DFT results

## CaSc2HfTe6 [P-31m, No. 162]
r²SCAN+rVV10 results
density: 5.74 g/cm³
energy above competing phases: 36 meV/atom
cohesive energy: 4.60 eV/atom

## Sm4Re3Al5 [C2, No. 5], spin polarization neglected
r²SCAN results
density: 8.99 g/cm³
states at Fermi level: 0.579 per eV per atom

## Cs2RbGaO3 [C2/m]
r²SCAN results
density: 4.97 g/cm³
energy above competing phases: 10 meV/atom
cohesive energy: 3.62 eV/atom

## W3TeS5 [C2/m]
r²SCAN results
density: 7.49 g/cm³
energy above competing phases: 22 meV/atom
cohesive energy: 5.29 eV/atom

## rhombohedral BiAlO3 [R3c]
r²SCAN results
density: 8.47 g/cm³
energy above competing phases: 53 meV/atom
cohesive energy: 5.14 eV/atom
lab value: density 8.201 g/cm³ (perovskite, from unit-cell volume)

## Be3AlPON4 [P21, No. 4]
r²SCAN+rVV10 results
density: 3.23 g/cm³
energy above competing phases: 4 meV/atom
cohesive energy: 5.77 eV/atom

## barium hexagallate [P63mc, No. 186]
r²SCAN results
density: 6.31 g/cm³
energy above competing phases: 0 meV/atom
cohesive energy: 4.99 eV/atom

## Ag8Mn7ThF48 [P1, No. 1]
r²SCAN+U results
density: 4.71 g/cm³
energy above competing phases: 22 meV/atom